formula, symmetry, system, functional, remark, result
LiCu5B12O24, I-4, -, r2SCAN, -, theoretical density 3.78 g/cm3; formation energy with respect to competing phases 17 meV per atom; cohesion energy 6.02 eV/atom; N(E_F) 0.26 per eV per atom
double perovskite Ba2NiMoO6, Fm-3m, -, r²SCAN+U, -, ΔG(*OH) 0.72 eV; η_OER 1.03 V; ΔG_O* − ΔG_OH* 2.26 eV; absolute deviation of ΔG_O − ΔG_OH from 1.6 eV 0.66 eV
Ho2HfPt9, P4/mmm, neutral Ho vacancy, r2SCAN, 4f moments left out, total magnetic moment change ΔM upon vacancy formation 0.00 μ_B
HfZr2Si2, P4/mbm, -, RPBE, -, DFT (RPBE) adsorption energy for C* 0.74 eV